According to DFT (r2SCAN), a Ga-for-Si substitution (GaSi) (site 2 of 2) in Hf₃N₈Si₃ (#5) (substitution level 1/6) has an a-axis length of 9.469 Å, a unit-cell edge length b of 7.317 Å, a c of 6.583 Å, an average nearest-neighbor distance at the 4-coordinate dopant site of 2.041 Å and an atomic volume change ΔΩ/Ω0 of 2.204 %.

According to vdW-DF, a neutral O-site vacancy (VO) (site 3 of 3) in NO₅Sc₅ (#12) (33-site supercell, all Δμ = 0 relative to the elemental phases) (remark: doubtful: it includes the strain energy of another functional's geometry) has a defect formation enthalpy ΔHf of 7.09 eV.

At the hybrid DFT (HSE06) level, Cu₂InS₂Se(010) surface (#9) (17.4 Å thick film) shows a density of states N(E) averaged over approximately EF ± 0.2 eV of 0.410 states/eV per atom.

At the HISS level, Ca₅O₆Zn(010) surface (#12) (14.9 Å thick film) shows a calculated bandgap of 3.61 eV.

At the DFT (r2SCAN) level, ordered Cd₀.₆Zn₀.₄Te(010) surface (#8) (4.5 Å thick film) shows a CBM depth below vacuum of 3.10 eV.

At the WC level, Ba₃Ga₂Pd₂(100) surface (#71) (8.7 Å thick film) (remark: doubtful: it includes the strain energy of another functional's geometry) shows a surface formation energy of 0.77 J/m².

At the rev-vdW-DF2 level, a W-for-vanadium substitution (W_V) in B₂CrV (#38) (substitution level 1/7) (remark: doubtful: it includes the strain energy of another functional's geometry) shows a substitution energy E_sub of 0.99 eV.

According to hybrid DFT (HSE06), O substituting for F in CsHgFCl2 (P21/m) (1 in 6) (remark: doubtful) has a calculated largest eigenvalue gap in the neighborhood of the Fermi level of 2.799 eV.